Calculated properties

Task: estimate the r²SCAN result for TlBO2 (thallium metaborate) (P4_1).
Answer: hole mass (in the ab plane) 7.0 m_e and hole mass (along c) 1.3 m_e

Q: What does r²SCAN+rVV10 give for KPaSb2 (R-3m)?
A: The hole mass (in the ab plane) is 1.2 m_e and the hole mass (along c) is 5.8 m_e.